compound	case	method	remark	end-point energy difference of the switching path (final minus initial) at fixed dopant arrangement [meV per formula unit]	spontaneous polarisation along c, taken as half the switched charge [μC/cm2]
HfO2:Gd (Pca2₁, 6.25% cation-site substitution, 1.56% of O sites vacant for charge balance)	biaxially strained (-3%) (001) film, single Hf30Gd2O63 SQS, coherent polarization reversal, O-crossing path through Pbcm (cation planes traversed)	DFT (PBEsol)	not checked against measurements	2.6	66.1
polar orthorhombic (Pca21) ZrO2 with Sn on 6.25% of the cation sites	(111) film at +2% biaxial strain, one quasi-random Zr30Sn2O64 cell, uniform polarization reversal with the polar and spacer layers swapping roles	DFT (r2SCAN)	not checked against measurements	0.0	39.6
polar o-phase (Pca21) ZrO2 containing uncompensated O vacancies at a site concentration of 3.12%	(001) film, +2% biaxial, Zr32O62 cell, uniform reversal (polar and spacer layers interchange)	DFT (LDA)	not checked against measurements; an electronic state is unsure	16.3	52.7
polar o-ZrO2 co-doped on the cation sublattice with Mg (3.12%) and Ta (6.25%)	zero external stress, one special quasi-random Zr29Ta2MgO64 cell, domain-wall-free switching with interchange of the spacer and polar layers	r2SCAN+rVV10	not checked against measurements	-1.2	53.3
polar orthorhombic (Pca21) ZrO2 with Lu on 6.25% of the cation sites and compensating vacancies on 1.56% of the O sites	(111) film at -2% biaxial strain, one quasi-random Zr30Lu2O63 cell, uniform polarization reversal through the tetragonal structure	DFT (PBEsol)	not checked against measurements	8.0	52.2
Ce-substituted Pca2₁ HfO2, 12.5% of cation sites	biaxially strained (-2%) (001) film, single Hf28Ce4O64 SQS, coherent polarization reversal, O-crossing path through Pbcm (cation planes traversed)	DFT (PBEsol)	not checked against measurements	-0.2	71.5
ZrO2 (polar orthorhombic, No. 29) doped with Y on 6.25% of cation sites and Cl on 3.12% of anion sites	zero external stress, one special quasi-random Zr30Y2O62Cl2 cell, domain-wall-free switching with interchange of the spacer and polar layers	DFT (LDA)	not checked against measurements	60.2	48.0
polar orthorhombic (Pca21) Hf0.5Zr0.5O2 with Y on 3.12% of the cation sites and H on 1.56% of the anion sites	stress-free, one quasi-random Zr16Hf15YO63H cell, uniform polarization reversal with the polar and spacer layers swapping roles	DFT (PBEsol)	not checked against measurements	10.1	52.8